First-principles data

compound, case, method, remark, C_Q (e²qQ/h) of ¹⁷O [MHz]
amorphous Ga-Zn oxide (Ga:Zn = 1:1), "O atom (bonded to 1 Ga and 3 Zn at 1.87 to 2.23 Å), defect-free, quenched sample 3", LAK on r2SCAN geometries, such values missed their lab check; a learned potential made the glass, -2.39